HfO$_2$:Sr (Pca2₁, 3.12% cation-site substitution, 1.56% of O sites vacant for charge balance) ((001) layer under equibiaxial strain of +2%, one Hf$_{31}$SrO$_{63}$ special quasi-random cell, domain-wall-free switching through Pbcm with oxygen displaced across the cation layers) was studied in GGA-PBEsol (remark: the same calculation in r2SCAN+rVV10 missed its lab check; real films switch at far lower fields), where its forward intrinsic coercive field (maximum-slope estimate from the switching path) equals 17.4 MV/cm and its intrinsic coercive field from the maximum slope of the switching path, backward equals 17.4 MV/cm. Interstitial C in PtAl2 [Fm-3m] (most stable site, C takes a site of Pt and pushes that atom out, C next to 5 Al, host Pt displaced off the lattice sites, C taken from CH4 with release of H2) was studied in r²SCAN (remark: not checked against measurements; the lowest interstitial has a host atom off its site, which may take a high barrier to reach; in the undisturbed crystal it would dissolve less, bind to vacancies more strongly and perhaps move faster), where its solution energy without ZPE correction equals 3.59 eV and its E$_{sol}$ (with ZPE) equals 3.00 eV. the reaction TaCp(CO)4* + H* → Ta(CO)4* + CpH* on N-terminated ε-TaN(10-11) was studied in harmonic transition-state theory on r²SCAN+rVV10//rev-vdW-DF2 (remark: the same calculation in rev-vdW-DF2 missed its lab check on barriers; only an estimate, as no saddle converged), where its lg(k$_f$/s⁻¹) at 200 °C, site-normalised, unit coverages equals 3.6, its lg(k$_f$/s⁻¹) at 300 °C, site-normalised, unit coverages equals 5.5, its lg(k$_f$/s⁻¹) at 400 °C, site-normalised, unit coverages equals 6.8 and its 300 °C reverse rate constant per site at unit coverages, log10(k/s⁻¹) equals -6.4. One HF molecule in amorphous silicon nitride with excess silicon and 13 at.% incorporated H (SiN:H, simulated as Si$_{52}$N$_{56}$H$_{16}$) (min.-energy site, 1 cell, d(center–nearest atom) = 2.29 Å in pristine glass, min. contact d(H···N) = 1.62 Å) was studied in PBE0-D3(BJ) on r²SCAN+rVV10 geometries (remark: not checked against measurements; the glass is a bond-switching model; for the intact gas, which may also react with the glass), where its solution energy (relative to the free gas, negative if bound) equals -0.69 eV. Within r²SCAN ΔSCF on r²SCAN+rVV10 geometries, a Br atom (no bond to the surface; accepting 3 H bonds from O) of reacted HBr (split into Br (with no bond to the surface) and H (on O)) on hydroxylated MgO(111), with 13.1 bridging OH per nm² (coverage 1.09 per nm²) (remark: its lab check passed, but had no case like this; other products may be lower) is found to have a Br 3d5/2 BE (vs. E$_{vac}$ of the adsorbate-free surface, one-point calibration to experiment) of 70.77 eV. Within r²SCAN, a Sb substitutional on Sn in rutile O$_2$Sn [P4$_2$/mnm] (ground-state structure at each charge state q) (remark: not checked against measurements) is found to have an Ω$_{rel}$ for q = +1 with E$_F$ at the valence-band maximum of -2.8 Å3, a relaxation volume in charge state +1 with the Fermi level at the conduction band minimum of 5.7 Å3, a dΔE_f/dε for (001) in-plane biaxial strain (positive in tension), q = +1, ε$_F$ = 0 at the VBM of 46 meV/% and a strain derivative of the defect formation energy under uniaxial tension along [100], charge state +1, Fermi level at the VBM of 9 meV/%. A S substitutional on Te in BiSbTe$_3$ [P2/m] (ordered alloy, Wyckoff 2n, coordinated by 1 Sb and 2 Bi at an average distance of 3.04 Å) was studied in r²SCAN+rVV10, where its nearest-neighbor S-Sb distance (charge state 0) equals 2.62 angstrom and its sulfur displacement from the lattice site in the 0 charge state equals 0.45 angstrom. Within LAK on r²SCAN geometries, Ge (Fd-3m) with Be on 1.56% of the Ge sites (6.8×10²⁰ cm⁻³) (periodic array of neutral dopants, at the undoped r2SCAN lattice, no spin-orbit coupling, conduction band edge taken at L) (remark: not checked against measurements) is found to have a free-hole density normalized to the dopant density (p/N$_{dop}$) of 2. Within r²SCAN, an O atom (bonded to 1 In and 2 Ga; 3.05 Å from the defect) at an O vacancy (charge +2; the missing O was bonded to 2 In and 1 Ga; nearest metals Ga at 2.4 Å, In at 2.4 Å, In at 2.4 Å, Zn at 3.0 Å and In at 3.6 Å) in amorphous In-Ga-Zn-O (In:Ga:Zn = 1:2:1) (remark: such values missed their lab check; a learned potential made the glass) is found to have a ¹⁷O quadrupole coupling constant (C_Q) of 5.95 MHz and a quadrupolar asymmetry of 0.64. Within r²SCAN, F diffusing interstitially in TiB$_2$ (titanium boride) [P6/mmm] (rate-limiting transition state for 3D diffusion, F adjacent to 2 B) (remark: rough, from a coarse k-mesh) is found to have a relaxation volume of 14.8 Å3. Within r²SCAN, a freestanding 2.9 nm (100) film of TaC (tantalum carbide) [Fm-3m] (13-layer slab at 300 K, current in the [011] direction) (remark: not checked against measurements) is found to have a ballistic conductance per unit width of 38.1 G₀/nm, a Sharvin conductance per unit area of 1.02 ×10¹⁵ S/m², a ballistic conductance per area normalized to the bulk value of 0.947 and a σ/σ$_{bulk}$ in the constant relaxation time approximation with τ = τ$_{bulk}$ of 0.884. The reaction MoCl5 → MoCl4* + Cl* (dissociative adsorption) on bare Cu(100) surface (A = 1.01 nm² per surface cell) was studied in rev-vdW-DF2//r²SCAN+rVV10 (remark: not checked against measurements), where its reactant adsorption energy (negative if bound) equals -3.17 eV and its E$_{rxn}$ (product vs. separated reactants) equals -3.44 eV.